Calculated properties

TiN(001)/a-Ta<sub>2</sub>O<sub>5</sub>/TiN(001) (+5.2 O/nm²), Ti atom (bonded to 5 N at 1.93 to 2.13 Å; 2.2 Å from the defect's centre; in the electrode's outer plane) at an O vacancy (1.9 Å into the amorphous Ta2O5 from the electrode's outer plane) in a stack; r²SCAN ΔSCF (remark: atoms' shifts narrowly missed their lab check; one small model of the interface; a lower structure may be missing); core-level Ti 2p binding-energy shift (relative to the same atom without the defect): -0.35 eV
rutile titanium dioxide (No. 136), vanadium-for-Ti substitution, charge +1, atom: Ti with 6 O at 1.88 to 2.13 Å, 3.5 Å from the defect; HSE06 ΔSCF on r²SCAN geometries (remark: such values missed their lab check, which had only other elements); core-level Ti 2p binding-energy shift (relative to the perfect crystal): -0.08 eV